Simulation summary

Compound & Symmetry & Case & Method & Remark & Result \\
\hline
amorphous Ga-Zn oxide (Ga:Zn = 1:5) & - & O atom (bonded to 4 Zn at 1.96 to 2.05 Å) (the lower in coupling of 2 such), defect-free, quenched sample 6 & DFT (r2SCAN) & such values missed their lab check; a learned potential made the glass; the sign means little, as η is near 1 & ¹⁷O quadrupole coupling C_Q (eQV_zz/h) -2.10 MHz; quadrupolar asymmetry 0.91 \\
amorphous In-Ga-Zn oxide (In:Ga:Zn = 4:1:1) & - & In atom (neighbours O at 2.06, 2.10, 2.14, 2.19 and 2.45 Å; nearest metal In at 3.09 Å; 2.26 Å from the defect) at an O vacancy (charge +2; the missing O was bonded to 3 In; nearest metals In at 2.3 Å, In at 2.5 Å, In at 2.8 Å, In at 3.0 Å and In at 3.1 Å) & HSE06 on r2SCAN geometries & such values missed their lab check, which had only other elements; a learned potential made the glass & QCC C_Q for In-115 179 MHz; quadrupolar asymmetry 0.69 \\
reaction Ir(EtCp)(cod)* → Ir(cyclo[CCH2CH2CHCHCH2CH2CH])(EtCp)* + H* on Ir(100) & - & cod: 1,5-cyclooctadiene & RPBE//rev-vdW-DF2 & this method puts whole depositions too far uphill; an adsorbate's ring lies on the surface, and has nearly left its metal & ΔE of reaction with adsorbates at infinite separation -1.75 eV \\
GaAlAs2 (P-4m2) with S on 1.56% of the As sites (3.4×10²⁰ cm⁻³) & - & ordered alloy, periodic array of neutral dopants, at the undoped r2SCAN lattice, no spin-orbit coupling & DFT (r2SCAN) & not checked against measurements; the sampled k-points may miss some valleys & height of the Fermi level above the conduction band bottom 0.341 eV \\
the aqueous cleavage of the Al-P bond of AlCl2(H2O)-PH2 (a cluster model of AlP) by OH⁻ & - & 3 further explicit waters, etchant at 1 mol/L, hydrolysis & ωB97M-V/SMD//B3LYP-D4 & this method missed its lab check; includes the metal's uptake of water; the metal may hold too few waters & free energy of the pre-reaction complex with respect to the isolated reactants at 25 °C -77.6 kJ/mol; Gibbs energy of the transition state relative to the separated reactants (Al-P breaking and H transfer, 25 °C) -31.5 kJ/mol; relative free energy of the product complex (PC) at 25 °C, with the sum of the isolated reactants set to zero -157.3 kJ/mol \\
aqueous conversion of [ReO3(C2H4O2)(OH)] (distorted trigonal bipyramidal, singlet, ligand bound by 1 carboxyl O, protonated at carboxyl O) to [ReO3(C2H3O2)] (trigonal bipyramidal, singlet, ligand bound by 2 carboxyl O) & - & balanced by liquid water; ligand, in any protonation state: acetate & ωB97M-V/SMD//B3LYP-D4 with no outer waters & not checked against measurements & standard Gibbs energy change (ΔG°, 25 °C) 10.7 kJ/mol \\
(2×1)-reconstructed Si(100) surface with each dimer atom capped by a single Cl & - & etch step (*Si)2(*SiCl)CCl → the surface without it + CCl2(g) (CCl2 leaving, with its neighbour's Cl; C in place of the reacting Si atom), supercell cross-section 1.18 nm² & HSE06-D3(BJ)//r2SCAN+rVV10 & its electronic state is in doubt; its k-points omit Γ, so the gap may be too wide; the saddle covers only part of the step & theoretical thin-slab band gap including surface states at the transition state 0.37 eV \\
amorphous Si$_2$N$_2$O surface with 1.7 NH$_2$/nm², 3.4 OH/nm² and 3.4 NH/nm² & - & etch step (*O)2Si(OH)2 + H2O(g) → (*O)Si(OH)3 + *OH (H2O breaking the Si-O back bond; once the site has reacted with 1 H2O), reaction site: Si, initial bonds to O: 1.60, 1.63, 1.63 and 1.63 Å, bond broken: 1.60 Å, cell area: 1.18 nm² & transition-state theory on HSE06-D3(BJ)//r2SCAN+rVV10 & r2SCAN+rVV10 missed its lab check on barriers; its edge-sharing tetrahedra may be unusually reactive; one patch of a glass that a learned potential made; one site of one small amorphous model; the surface is metastable, as it has a lower form & log10 of the elementary-step rate per free surface site in s⁻¹ from the gas at p = 1 Torr and T = 250 °C -6.9; log10 of the elementary-step rate per free surface site in s⁻¹ from the gas at p = 1 Torr and T = 600 °C -3.6; common logarithm of the rate coefficient in s⁻¹ for crossing the barrier from the adsorbed state at 25 °C -13.8; common logarithm of the rate coefficient in s⁻¹ for crossing the barrier from the adsorbed state at 250 °C -2.7; common logarithm of the rate coefficient in s⁻¹ for crossing the barrier from the adsorbed state at 600 °C 3.2 \\
amorphous In-Ga-Zn oxide (In:Ga:Zn = 5:1:6) & - & O atom (bonded to 3 In and 1 Zn; 3.99 Å from the defect) at interstitial H (charge -1; as H on metal; nearest metals In at 1.9 Å, In at 2.1 Å, Zn at 2.7 Å, Zn at 2.9 Å and In at 3.1 Å) & DFT (r2SCAN) & such values missed their lab check; a learned potential made the glass; usually not the lowest form at this charge & ¹⁷O quadrupole coupling C_Q (eQV_zz/h) -3.13 MHz; quadrupolar asymmetry 0.22 \\
calcium fluoride (CaF$_2$) & Fm-3m & substitutional Ga impurity at the Ca site & DD-RSH-CAM & the host's gap may be too wide; this method missed its lab check & ε(-/3-) − E$_v$ 12.14 eV; E$_c$ − ε(-/3-) 1.20 eV; ε(3-/4-) − E$_v$ 12.16 eV; E$_c$ − ε(3-/4-) 1.19 eV \\
HZO (HfZrO$_4$) & Pc & pair made of a substitutional W impurity at the Hf site and the H interstitial, N↑ − N↓ equivalent to 2 μB at q = -1 and 1 μB at q = -2, higher-lying local minimum at q = -2 & DD-r2SCAN & such barriers missed their lab check, and real ones can be far lower & height of the crossing point above the initial-state minimum in the configuration coordinate diagram, electron capture at q = -1 0.00 eV; electron capture barrier from Marcus theory (initial charge state -1) 0.00 eV \\
amorphous HfO$_2$ with an OH coverage of 6.7 nm⁻² & - & etch step *Hf + *OH + HCl(g) → *Hf-Cl + H2O(g) (HCl turning OH into H2O), 1.19 nm^2 surface supercell & RPBE//r2SCAN+rVV10 & not checked against measurements; a barrierless path may exist; a higher saddle may lie on the way; a lower path may exist; one patch of a glass that a learned potential made; the saddle covers only a later part of the step & ΔE‡ relative to the initial state 0.03 eV; saddle-point energy relative to the separated reactants -0.15 eV \\
4H-silicon carbide & - & pair made of a substitutional Sc impurity at the Si site and a native C interstitial, 4H polytype, charge -2, spin 1/2, on the quasi-cubic site of Si, about Cs symmetry, nucleus: C with 4 Si at 1.86 to 1.94 Å, 2.69 Å from the atom with the most spin, mean of 2 alike & hybrid DFT (HSE06) & - & principal ¹³C hyperfine coupling constant of smallest magnitude 34.6 MHz; ¹³C hyperfine tensor eigenvalue with the second-largest absolute value 34.6 MHz; ¹³C hyperfine tensor eigenvalue with the largest absolute value 42.8 MHz; core polarisation term of the ¹³C isotropic HFCC -2.02 MHz \\
Cl-terminated Si$_{0.5}$Ge$_{0.5}$(100)-(2×1) with one Cl per dimer atom & - & etch step (*Si)GeCl3 + *Si-Cl → *Si-*Si + GeCl4(g), where the two that stay were already bonded before the step (GeCl4 leaving, with a neighbour's Cl; once the site has reacted with 2 HCl), Ge site, reactant r(Ge-Cl) = 2.15, 2.16, 2.16 Å and r(Ge-Si) = 2.45 Å, rupture of the 2.45 Å bond, A$_{cell}$ = 1.22 nm² & r2SCAN+rVV10 & this method missed its lab check on barriers; a higher saddle may lie on the way; includes the strain of a crowded layer; one random arrangement of the alloy; the saddle covers only part of the step & E$_a$ 1.55 eV; effective barrier (largest energy rise from an earlier to a later state along the pathway, including desorption) 1.69 eV \\
amorphous In-Ga oxide (In:Ga = 2:1) & - & O atom (of those within 4 Å) whose 1s level changes most at interstitial H (charge -1) & HSE06 on r2SCAN geometries & such values missed their lab check; a learned potential made the glass; some sites aren't minima in HSE06; some sites include a lasting rearrangement of the glass; most sites probably have a lower form & size of the quadrupole coupling C_Q of ¹⁷O, mean over the 6 sites where it's bonded to 3 In 5.93 MHz; unsigned ¹⁷O QCC (C_Q), avg. of the 6 O(3 In, 1 Ga) sites 2.43 MHz; size of the quadrupole coupling C_Q of ¹⁷O, mean over the 4 sites where it's bonded to 4 In 2.99 MHz \\
SiGe (F-43m) with Mn on 6.25% of the Ge sites (1.5×10²¹ cm⁻³) & - & ordered alloy, periodic array of neutral dopants, at the undoped r2SCAN lattice, no spin-orbit coupling & HSE06 on r2SCAN geometries & not checked against measurements; its carriers are neither clearly free nor bound; the valence band edge is ill-defined & mean energy of the lowest Mn d minority-channel level in the conduction band above the VB edge 1.59 eV; lower edge of the lowest minority-spin Mn d band in the conduction band relative to the VBM 1.59 eV; top of the lowest Mn d level for minority spin inside the conduction band, VBM-referenced 1.59 eV; occupation of the lowest minority-spin Mn d level in the conduction band 0.0 %; Mn character of the lowest minority spin Mn d-derived conduction-band level 50 % \\
gas-phase dissociative electron attachment e⁻ + Mn(iPr-amd)2 → Mn(iPr-amd)⁻ + iPr-amd & - & iPr-amd: N,N'-diisopropylacetamidinato & ωB97M-V//ωB97X-D3(BJ) & not checked against measurements & 0 K thermochemical limit for the reaction 3.73 eV \\
sublimation 1/2 Ga2(C9H14N2)2(Me)2(s) → GaC10H17N2(g) (C9H14N2 has SMILES CC(C)(C)[N-]Cc1ccc[n-]1) & - & molecular solid in C2/c, primitive cell of 4 formula units, assumed to pack like the corresponding aluminum compound & r2SCAN+rVV10//rev-vdW-DF2 & the same calculation in rev-vdW-DF2 missed its lab check on differences between like compounds & static sublimation energy without vibrational contributions 179.6 kJ/mol; subl. enthalpy (298 K, ΔE$_{static}$ − 2RT approximation) 174.6 kJ/mol \\
Cr_Hf at the 180° domain wall on (010) in polar orthorhombic Hf$_{0.5}$Zr$_{0.5}$O$_2$ (space group Pca2_1) & - & wall: locally Pbca with tetragonal pattern reversed and polar layers in register, cation order: alternating planes along c, charge: -1, defect position: (0, 0, 0) in nonpolar parent cell, wall area per defect: 53 Å² & HSE06 on r2SCAN+rVV10 geometries & not checked against measurements; uncorrected for its images' field, which can attract the wall & trapping energy of the defect at the domain wall, positive if attractive 0.013 eV; absolute energy difference between the two domains 0.000 eV \\
the product complex of the gas-phase protolysis AlCl3 + HBr → AlBrCl2 + HCl & - & singlet & ωB97M-V//ωB97X-D3(BJ) & not checked against measurements & H$_{rel}$ (298 K, separated reactants as zero) -33.3 kJ/mol \\
bare tetragonal SrTiO3(001), SrO-ended & - & ordered monolayer of the alcohol C12H26O (R-OH → RO* + H*, R = dodecyl, H* on a surface anion), 4.95 molecules per nm², 3 per cell & BEEF-vdW on rev-vdW-DF2 geometries & not checked against measurements & per-molecule reaction energy ΔE$_r$ (from the uncoated surface and gaseous reactant, ΔE$_r$ < 0 favorable) -1.76 eV \\
the aqueous cleavage of the Si-O bond of Si(OH)3-OH by H3PO4 & - & 1 further explicit water, etchant at 1 mol/L, an alternative to the lowest path found, associative path & PBE0-D3(BJ)/SMD//B3LYP-D4 & this method missed its lab check & effective activation Gibbs energy at 25 °C (maximum rise above the lowest preceding minimum, reactants included) 54.6 kJ/mol \\
1L Al$_2$Se$_2$Te (α-In$_2$Se$_3$ prototype, bottom→top Se-Al-Se-Al-Te) & - & polar structure (tetrahedral metal below), homogeneous polarization reversal with the lattice held fixed & DFT-PBEsol & not checked against measurements; the gap closes away from the polar form, so it's sensitive to the k-mesh & barrier for switching out of the polar form 161.47 meV per 5-atom cell; switching barrier, reversed → polar form 82.46 meV per 5-atom cell \\
an S vacancy near the interface of amorphous Al2O3 on monolayer MoS2 & - & 1.5 Å into the monolayer MoS2 from interface 1, at a site bonded to 3 Mo, Fermi level at the VBM of monolayer MoS2, against orthorhombic S8 & HSE06+D3(BJ) & one site in one model; not checked against measurements & formation energy of the +1 charge state 3.42 eV; formation energy of the 0 charge state 3.53 eV; formation energy of the -2 charge state 6.99 eV \\